Calculated properties

Compound & Symmetry & Case & Method & Remark & Result \\
\hline
layered perovskite LiLaTiO4 & - & (001)-plane biaxial strain: -2.25%, cell clamped out of plane & DFT (PBE) & - & strain energy 13.41 meV atom⁻¹; avg. in-plane stress (+ = tension) -7.610 GPa \\
TaWCo6 & P-6m2 & +0.75% biaxial strain in the (11-20) plane & EAM (force field) & - & strain energy -0.190 meV atom⁻¹; avg. in-plane stress (+ = tension) 0.287 GPa \\
GeSi2O6 & C2, monoclinic & ε_[100] = -2.4%, uniaxial & rigid-ion Morse (force field) & - & strain energy 1.406 meV atom⁻¹; tension-positive uniaxial stress -1.352 GPa \\
Pd6SiGe2 & P3, trigonal & biaxial ε_∥ = +2.4%, (0001) plane & MACE-MPA-0 (machine-learned potential) & - & strain energy 4.335 meV atom⁻¹; avg. in-plane stress (+ = tension) 1.710 GPa \\
InGaAs2 & P3m1 & -0.5% biaxial strain in the (0001) plane & revTPSS & - & strain energy 0.585 meV atom⁻¹; avg. in-plane stress (+ = tension) -0.634 GPa \\
Si3GeSn2 & Imm2, orthorhombic & biaxial ε_∥ = -1%, (001) plane & MACE-MPA-0 (machine-learned potential) & - & strain energy 1.120 meV atom⁻¹; avg. in-plane stress (+ = tension) -0.720 GPa \\
AlGaN2 & P4/mmm, tetragonal & ε_[110] = +0.5%, uniaxial & PET-OMat-S+D3(BJ) (machine-learned potential) & - & strain energy 0.200 meV atom⁻¹; tension-positive uniaxial stress 1.419 GPa \\
W2Mo2S5Se3 & Pm & +2.4% uniaxial strain along [100] & PET-OMat-S+D3(BJ) (machine-learned potential) & - & strain energy 5.967 meV atom⁻¹; tension-positive uniaxial stress 4.274 GPa \\
Mo3SSe3Te2 & - & sheet, +1% biaxial strain in its plane & Stillinger-Weber (force field) & - & strain energy 2.401 meV atom⁻¹; mean normal membrane stress (tension positive) 1.146 N/m \\
HfCo6Ge6 & P6/mmm, hexagonal & (0001)-plane biaxial strain: +2.4%, cell clamped out of plane & PET-OMat-S (machine-learned potential) & - & strain energy 16.76 meV atom⁻¹; avg. in-plane stress (+ = tension) 7.935 GPa \\
Na4AsBr & I4/mmm, tetragonal & (001)-plane biaxial strain: -3%, cell clamped out of plane & PET-OMAD-S (machine-learned potential) & - & strain energy 7.578 meV atom⁻¹; avg. in-plane stress (+ = tension) -1.535 GPa \\
Ba2SnTiO6 & P4mm, tetragonal & under +4.5% shear between [001] and [100] & rigid-ion Morse (force field) & doubtful & strain energy 9.479 meV atom⁻¹; shear stress 5.034 GPa \\